Calculated properties

FeCoNi in P2/m, no. 10 (-1.6% axial strain in the [001] direction) was studied in PBE, where its lattice constant a equals 4.374 Å, its lattice constant b equals 2.514 Å, its lattice constant c equals 6.043 Å, its density equals 8.668 g/cm³, its mean distance to the nearest neighbour equals 2.468 Å and its shortest distance from Fe to its first shell of neighbours equals 2.459 Å.

Zn2Sc3AlO8 in R-3m, no. 166 was studied in PBEsol, where its formation energy equals -2.89 eV/atom.

Within PBEsol, Na2V3S6Te in P-62m, no. 189 (remark: doubtful: the average over energy may be far from the value at the Fermi level itself, and can even change the other way) is found to have a density of states within about 0.4 eV of the Fermi level of 0.401 states/eV per atom.

Cu6AuSn in P4/mmm, no. 123 was studied in RPBE, where its density of states within about 0.2 eV of the Fermi level equals 0.333 states/eV per atom.